First-principles data

At the GGA-PBEsol level, Ta3Mn8Hg in P3m1 shows a density of electronic states g(E) within roughly 0.4 eV on either side of the Fermi level of 1.181 states/eV per atom, a degree of spin polarisation around EF of 1.95 % and a largest single-site spin moment (m_max) of 0.719 μB.
At the TPSS level, rock-salt carborundum in Fm-3m (remark: doubtful: it includes the strain energy of another functional's geometry) shows a formation enthalpy of 0.33 eV per atom. In experiments on SiC (cubic, beta, F-43m), the formation enthalpy is -65.3 kJ/mol, or -0.338 eV/atom (298.15 K).
At the PET-OMat-S (machine-learned potential) level, NbMo2Pt2Si6 in Cm (remark: without LO-TO splitting) shows a highest-frequency Γ mode without LO–TO splitting of 380 cm-1.
According to r²SCAN, Cs2SiS3 in C2/m (uniaxial [100] strain of +3%, laterally clamped) has an average electron effective mass of 1.39 m_e.
According to PET-MAD-S 1.6 (machine-learned potential), Mo2As3 in C2/m (-1.6% biaxial strain in the (001) plane) has a mean atomic volume of 17.4 Å³/atom.
At the HSE06 level, InGa3PSb3 in Amm2 (+3% biaxial strain in the (100) plane, other dimensions held) shows a calculated bandgap of 0.15 eV.
At the SevenNet-0 (machine-learned potential) level, Mg5PrY2 in I4/mmm (remark: without LO-TO splitting) shows a highest-frequency Γ mode without LO–TO splitting of 183 cm-1.
At the SCAN+rVV10 level, C34H16 in P21/c ((001) in-plane biaxial strain of -0.75%) shows an average electron effective mass of 1.32 m_e.